Computed values

tetragonal Fe2B(321) surface (I4/mcm)
functional: r²SCAN
surface energy: 2.9 J/m²

Mn6Co6Ga3Ge (R-3m), (01-15) surface
functional: r²SCAN
surface energy: 2.0 J/m²

Mg2SnGeN4(210) surface (Pmn21)
functional: r²SCAN
surface energy: 1.7 J/m²

PdAu(02-21) surface (R-3m)
functional: r²SCAN
surface energy: 1.4 J/m²

K3NaP2O6F2(10-11) surface (P-3m1)
functional: r²SCAN
remark: perhaps lowered by a distortion
surface energy: 0.4 J/m²

Sc5Co (C2/m), (101) surface
functional: r²SCAN
surface energy: 1.1 J/m²

Li3RhAl4 (I4/mmm), (100) surface
functional: r²SCAN
surface energy: 1.0 J/m²

Heusler Co2FeSn(110) surface
functional: r²SCAN
surface energy: 1.7 J/m²

Ba2SnS4(110) surface (P21/c)
functional: r²SCAN
surface energy: 0.3 J/m²

Na2MgCl4(111) surface (Pbam)
functional: r²SCAN
surface energy: 0.3 J/m²

Ba3SnN (P63/mmc), (11-20) surface
functional: r²SCAN+rVV10
surface energy: 0.6 J/m²

P2O3F4(001) surface (Cmcm)
functional: r²SCAN+rVV10
surface energy: 0.1 J/m²

Zr3Cr2Ga6(110) surface (Pmmn)
functional: r²SCAN
surface energy: 1.7 J/m²

TaCuAl(102) surface (Amm2)
functional: r²SCAN
surface energy: 2.5 J/m²

TaRu3(10-12) surface (P-6m2)
functional: r²SCAN
surface energy: 2.7 J/m²

rock-salt MnTe(111) surface
functional: r²SCAN
remark: may be polar
surface energy: 1.2 J/m²